Calculations on Sr2AsBr in R-3m, #166 with HISS yield a minimum optical phonon frequency ω$_{min}$ at the Γ point (imaginary modes negative) of 61.06 cm^-1.